Computed values

Experimentally, AlN (P63mc) has a shear modulus of 126 GPa (ceramic, hot-pressed). Experimentally, AlN (phase not stated) has a Young's modulus of 300 GPa (ceramic, solid-phase sintered). At the DFT (r2SCAN) level, AlN in F-43m shows a modulus of rigidity of 132 GPa and an elastic modulus (E) of 328 GPa. According to r²SCAN+rVV10, double perovskite TaInCa2O6 has a modulus of rigidity of 86 GPa and an elastic modulus (E) of 220 GPa. At the DFT (r2SCAN) level, RhNi3Zr4 in No. 25 shows a modulus of rigidity of 33 GPa and an elastic modulus (E) of 93 GPa. According to DFT (r2SCAN), GaGd2SbO7 in No. 74 has a modulus of rigidity of 99 GPa and an elastic modulus (E) of 252 GPa. According to r²SCAN+rVV10, InTe3 in No. 63 has a modulus of rigidity of 15 GPa and an elastic modulus (E) of 39 GPa. According to DFT (r2SCAN), InZr2N in No. 194 has a modulus of rigidity of 86 GPa and an elastic modulus (E) of 215 GPa. At the DFT (r2SCAN) level, Hf2Ti3C4 in C2/m shows a modulus of rigidity of 156 GPa and an elastic modulus (E) of 373 GPa. According to DFT (r2SCAN), SnGaInO5 in No. 10 has a modulus of rigidity of 65 GPa and an elastic modulus (E) of 170 GPa.